Calculated properties

Formula; Space group; System; Functional; Result
RbSnCl3 (0 1 0) surface; Amm2, orthorhombic; 19.0 Å thin film; PBEsol; "mean distance to the nearest neighbour 2.770 Å; distance between the film's outermost nuclei 17.35 Å; shortest distance between two atoms 2.533 Å"
A15 W3Si; Pm-3n; -; mBEEF; density of states within about 0.4 eV of the Fermi level 0.430 states/eV per atom
Cr2Ag2SbS6; C2/m; Mn substituting for Cr, 1 in 6; r2SCAN; theoretical gap between filled and empty levels 0.129 eV
chalcopyrite ZnSiAs2; I-42d; Te substituting for As, 5% Te; r2SCAN; "lattice constant a 5.627 Å; lattice constant c 11.03 Å; mean distance from the doped site to its 4 nearest neighbours 2.646 Å; change in volume per atom 1.652 %"